optB88-vdW gives Ba₂SeH₂ (space group P3̄m1, No. 164) a me* of 0.63 mₑ.
PET-OMAD-S+D3(BJ) (machine-learned potential) gives Mo₂S₂SeTe (space group Cm, No. 8) (-2% biaxial strain parallel to (100)) a lowest zone-center optical phonon frequency (negative if imaginary) of 123.0 1/cm.
optPBE-vdW gives RbKAg2Se2 (space group P-3m1) a ΔHf of -0.75 eV per atom.
r²SCAN gives Pb2MgSSe2 (space group Imm2) (+0.75% uniaxial strain along [100]) a strain energy of 0.336 meV/atom and a tension-positive uniaxial stress of 0.558 GPa.
PET-OMat-S (machine-learned potential) gives Ti6GaSi (space group P-6m2) (remark: without LO-TO splitting) a highest-frequency Γ mode without LO–TO splitting of 321 1/cm.
PBEsol gives CsScW₂O₈ (space group P3̄m1, No. 164) a mean atomic volume of 19.8 A^3/atom.
PET-OMAD-S (machine-learned potential) predicts that Y₆Zn₄InGa (space group C2/m, No. 12) has a ΔHf of -0.45 eV per atom.
LDA predicts that Ge₂N₂O (space group Imm2, No. 44) (+0.8% biaxial strain parallel to (001)) has a strain energy of 1.092 meV/atom and a mean in-plane stress (negative in compression) of 1.716 GPa.
HSE06 gives Pd₄In₃GaSn₄ (space group P4̄3m, No. 215) a ΔHf of -0.51 eV per atom.
LAK gives Sc₃RuAg₂ (space group P4/mmm, No. 123) ([001] axis strained uniaxially by +1%) a mean atomic volume of 19.9 A^3/atom.
SevenNet-0 (machine-learned potential) predicts that HfSi₂C₃ (space group Imm2, No. 44) has a K0 of 200 GPa.
rVV10 predicts that CuSn3O4 (space group Amm2) (on the lattice of CdSn3O4) (remark: without LO-TO splitting) has a highest-frequency Γ mode without LO–TO splitting of 484 1/cm.
HSE06+D3(BJ) predicts that SnPtS₂TeSe (space group C2/m, No. 12) ([010] axis strained uniaxially by +2.4%) has a calculated VBM–CBM gap of 0.87 eV.
WC gives α-GeTe ([11̄00] axis strained uniaxially by -0.5%) a strain energy of 0.161 meV/atom and a tension-positive uniaxial stress of -0.392 GPa.
r2SCAN+D3(BJ) predicts that ScBiSb₂Se₂Te₄ (space group Pm, No. 6) (+0.5% biaxial strain parallel to (010)) has a lowest zone-center optical phonon frequency (negative if imaginary) of 38.69 1/cm.
PBEsol predicts that CoRh (space group Amm2, No. 38) has a lowest zone-center optical phonon frequency (negative if imaginary) of 154.9 1/cm.
PET-OMAD-S (machine-learned potential) predicts that Cu2ZnIn2Se3S2 (space group Cm) has a ΔHf of -0.49 eV per atom.
LDA predicts that Ba₂SrCa (space group P4mm, No. 99) has a density of electronic states g(E) within roughly 0.2 eV on either side of the Fermi level of 1.276 states/eV per atom and a Fermi-surface average of vF of 2.240 10⁵ m/s.
PBEsol predicts that Ga₄Al₂Sb₃P₃ (space group P3m1, No. 156) has a lowest zone-center optical phonon frequency (negative if imaginary) of 33.17 1/cm, an average κL at 300 K of 13.52 W/m·K, a κL (⊥ c, 300 K) of 16.41 W/m·K and a mean κ_lat of the monoisotopic crystal at T = 300 K of 13.75 W/m·K.
GW (G0W0@r2SCAN) gives RbBiSTe (space group R3m) a calculated VBM–CBM gap of 2.18 eV.
HSE06 predicts that Ti₂TaCu₃ (space group Pmmm, No. 47) (remark: doubtful: it relaxed to a cell whose proportions differ from the given one's by over 8%) has a density of electronic states g(E) within roughly 0.2 eV on either side of the Fermi level of 0.684 states/eV per atom.
r²SCAN gives ScY2Ga2N5 (space group R3m) a me* of 0.22 mₑ.
WC predicts that YMoN₃ (space group Ama2, No. 40) has a direction-averaged hole mass mh (harmonic mean) of 0.803 mₑ.
r²SCAN predicts that ZrTiSn (space group P4/nmm) has a phonon-induced electrical resistivity parallel to the basal plane at 300 K of 33.52 μΩ-cm, a phonon-limited resistivity along the c axis at 300 K of 167.7 μΩ-cm, an electron-phonon coupling parameter of 0.435 and a mean free path of electrons at 300 K of 3.212 nm.